According to MS1, Zr3ON in No. 161 (remark: doubtful: it includes the strain energy of another functional's geometry) has an enthalpy of mixing ΔH_mix from the R-3c end members Zr3O2 and Zr3N2 of -9.580 meV/atom.
According to DFT-HSE06, Zr6ON3 in No. 146 (remark: doubtful: it includes the strain energy of another functional's geometry) has an enthalpy of mixing ΔH_mix from the R-3c end members Zr3O2 and Zr3N2 of -15.42 meV/atom.